PET-OMat-S (machine-learned potential) predicts that a neutral vacant Si site (next to 5 Ge and 5 W) in W2MoGe2Si4 (space group Cm) (27-atom host supercell, chemical potentials taken from the elemental phases) has a formation enthalpy of 1.6 eV.

PET-MAD-S 1.6 (machine-learned potential) predicts that TaMoN2 (space group P-3m1) has a B0 of 289 GPa.

GGA-PBEsol predicts that KMgNiO6I (space group P312) has a heat of formation of -1.3 eV/atom.

GGA-PBE gives Ga8PAs7 (space group Cm) an electron effective mass m* of 0.02 m_e.

PBE+D3(BJ) gives a nanosheet of VSnS4 (space group C2/m) (1 layer thick) an E_vac − EF of 5.9 eV.

PBE+D3(BJ) gives a nanosheet of HfZrSe2Te2 (space group Pm) (2-layer stack) (remark: doubtful) an E_vac − EF of 4.9 eV.

r²SCAN predicts that CoPd (space group Pmmn) has an average DOS within approximately ±0.2 eV of the Fermi level of 0.901 states/eV per atom, a ⟨vF⟩ of 3.480 10⁵ m/s, a near-EF spin polarization of -73.29 % and a maximum local spin moment of 2.075 Bohr magnetons. When CoPd (phase not stated) is measured, the ordered moment is 2 μB (for Co, neutron diffraction).

PBE0 gives P replacing C (5-fold site) in rhombohedral Al4C3 (1/12 substitution) a calculated E_gap (HOMO-LUMO) of 0.000 eV.

LAK gives the (11-20) face of CdPbSeTe (space group P3m1) (11.6 Å slab) an electron affinity χ of 3.5 eV.

GGA-PBE predicts that the (11-20) face of RhCo (space group P-6m2) (7.8 Å slab) (remark: doubtful: it includes the strain energy of another functional's geometry) has a specific surface energy of 2.6 J m⁻².

LDA gives a nanosheet of Ta2PdS6 (space group C2/m) (2-layer stack) an E_vac − EF of 5.8 eV.

GGA-PBEsol predicts that Mn replacing Ga (site 3 of 4) in InGa2N3 (space group P3m1) (1/12 substitution) (remark: doubtful) has a substitutional energy of 1.7 eV.

GGA-PBE gives the (100) face of tetragonal ZrO2 (8.9 Å slab) an ionization potential of 5.1 eV.

MACE-MPA-0+D3(BJ) (machine-learned potential) predicts that ZrTiP2Cl2 (space group Pm) has a G_VRH of 12.29 GPa, a Hill-averaged Young's modulus of 31.72 GPa and a νH of 0.290.

GGA-PBE gives a neutral vacant La site in A-La2O3 (O-rich chemical potentials, 30 atoms per supercell, biaxial ε∥ = +1% in (0001)) a formation enthalpy of 3.4 eV.

LDA predicts that a neutral Ti interstitial in Pb2ZrTiO6 (space group P4mm) (30-atom cell, from the pure elements) (remark: doubtful: it includes the strain energy of another functional's geometry) has a formation enthalpy of 1.0 eV.